According to HSE, Si₃₅C₃₇ (P-4m2, no. 115) (element: Cu) has a mean binding energy of copper atoms in the host's interstices of -4.30 eV, a relative volume change on filling with copper of 16.1 % and a calculated E_g (Cu-filled) of 0.33 eV.